1. dicobalt triselenide (Co2Se3) (R-3c): DFT (r2SCAN) atomic volume 16.5 Å³ per atom
2. Al2 As2 K1 O1 Rb1 (P-1): hybrid DFT (HSE06) atomic volume 23.7 Å³ per atom
3. Ge2 N2 S1 (Cmc21): DFT-LDA atomic volume 15.4 Å³ per atom
4. Mn3 S4 Sc1 (Pm-3m): PET-OMat-S (machine-learned potential) (remark: not the ground state) atomic volume 17.1 Å³ per atom
5. Nb1 S1 Se3 W1 (Pmn21): r²SCAN+D3(BJ) atomic volume 20.6 Å³ per atom
6. Co1 Fe6 (I4/mmm): DFT (r2SCAN) atomic volume 11.6 Å³ per atom
7. Ni8BC3 (P422): BEEF-vdW atomic volume 8.8 Å³ per atom
8. Hf6 N1 Zr2 (Fm-3m): MACE-MPA-0 (machine-learned potential) atomic volume 20.3 Å³ per atom